Computed values

A surface Ir atom (bonded to 9 Ir, and to Hf of the adsorbate; level with the adsorbate-free surface's top heavy atom) beside intact adsorbed HfI4 on bare (111)-oriented iridium surface (surface concentration Γ = 0.98 nm⁻²) was studied in r2SCAN+rVV10 (remark: partly dissociated, with a bond stretched by over 18%; at best metastable, as a reacted form is lower), where its shortest bond length Ir-Ir equals 2.65 Å, its longest bond length Ir-Ir equals 2.77 Å and its bond length Ir-Hf (to the adsorbate) equals 2.45 Å.